Calculated properties

## Al(NMe2)3 adsorbed on bare C54-TiSi2(001), molecular adsorption, coverage 0.64 nm⁻²
rev-vdW-DF2 results
remark: the thin slab distorts; the surface is metastable, as it has a lower form
closest bonding distance of adsorbate N to surface Ti: 2.27 angstrom